compound, space group, method, mean interband ε2 from 800 to 2500 nm
MnCr2VO8, Cmmm, r2SCAN+U, 4.7